r2SCAN+rVV10 gives CsNaTe (P4/nmm) an incompressibility of 18 GPa.
r2SCAN+rVV10 predicts that Ba2In (#62) has an incompressibility of 16 GPa.